Within HSE06, the MgSi16O32 (0 0 1) surface (P2/m) (outermost layer 2 O, subsurface Si2O, Si2O and 2 O, from the bulk band edges) is found to have an EA of 1.37 eV.
Within HSE06, the SnV4S8 (2 1 0) surface (F-43m) (outermost layer S, subsurface S (out of 3 S), V, 2 S (out of 3 S), V and Sn, from the bulk band edges) is found to have an IP of 6.04 eV.
Within r2SCAN with HSE06 band edges, an Ag-on-Cu antisite defect (AgCu) in AgCuS (Pnma) (under the most favorable growth conditions for the defect) is found to have a defect formation energy ΔH_D,q (q = 0, E_F = E_V) of 0.23 eV and a defect formation energy ΔH_D,q (q = -2, E_F = E_V) of 3.11 eV.
the ordered In0.5Al0.5Sb (0 0 1) surface (I-42d) (outermost layer half a plane of Sb, subsurface InAl, from the bulk band edges) was studied in HSE06, where its IP equals 5.01 eV.
Within r2SCAN with HSE06 band edges, interstitial C (C_i) in CaB2C2 (I4/mcm) is found to have a luminescence band width at 300 K for capture of a hole by the defect with charge -1 of 0.28 eV.
Within r2SCAN, BaRhF6 (R-3m) is found to have a ΔH_f of -2.76 eV per atom.
Within r2SCAN+U, the Rb8Fe2O7 (1 0 0) surface (P21/c) (outermost layer O, subsurface Rb) is found to have a surface energy γ of 0.42 J/m^2.
An O vacancy defect (VO) in Ca3Ti2O7 (Cmc21) (Wyckoff site 4a, x = 0, y = 0.32, z = 0.55) was studied in HSE06 (remark: further charges may be stable), where its (+2/+1) level relative to the valence band maximum equals 4.05 eV, its (+2/+1) level's depth below the conduction band minimum equals 0.01 eV, its (+1/0) level relative to the valence band maximum equals 4.06 eV and its (+1/0) level's depth below the conduction band minimum equals 0.00 eV.
Within r2SCAN+rVV10, the (110) surface of Ag2MgGeTe4 (I-42m) (ending in MgGeTe2 over Te, from the bulk band edges) is found to have an IP of 5.19 eV.
Within r2SCAN+rVV10, the oxygen–selenium anti-site defect pair in downeyite (SeO2) (charge: 0) (remark: ends as another defect, in which an exchanged atom lies far from the site that it was given) is found to have a formation energy of a close antisite pair of 4.15 eV.
An O vacancy defect (VO) in SrBe3O4 (P-62c) (crystallographic site 2d, x/a = 2/3, y/b = 1/3, z/c = 0.25) was studied in r2SCAN with HSE06 band edges (remark: further charges may be stable), where its luminescence band width at 300 K for capture of a hole by the defect with charge +1 equals 0.85 eV.
Within HSE06, an O vacancy defect paired with F incorporated on the O sublattice (VO–FO) in zircon-type HfSiO4 is found to have a total magnetic moment in charge state +3 of 0 μB, a total magnetic moment in charge state +1 of 0 μB, a total magnetic moment in charge state -1 of 0 μB, a total magnetic moment in charge state -2 of 1 μB and a total magnetic moment in charge state -3 of 0 μB.
Within HSE06, the ordered CdTe0.5Se0.5 (0 0 1) surface (I-42d) (outermost layer half a plane of Cd, subsurface TeSe, from the bulk band edges) is found to have an IP of 5.68 eV.
A random alloy of CdS0.625Te0.375 (P63mc) was studied in r2SCAN+rVV10, where its mixing enthalpy equals 27.9 meV per atom, its ΔH_mix/[x(1 − x)] equals 0.238 eV per shared site, its mass density equals 5.30 g/cm³ and its relative volume deviation from Vegard's law equals -0.5 %.
Interstitial O (O_i) in Sn(SeO3)2 (P21/c) was studied in DD-RSH-CAM, where its (+2/0) level relative to the valence band maximum equals 1.15 eV, its (+2/0) level's depth below the conduction band minimum equals 5.60 eV, its (0/−2) level relative to the valence band maximum equals 5.05 eV and its (0/−2) level's depth below the conduction band minimum equals 1.70 eV.
Within r2SCAN, the orthorhombic Cr3C2 (1 0 1) surface (outermost layer C, subsurface Cr, Cr and CrC) is found to have an E_vac − E_F of 4.23 eV.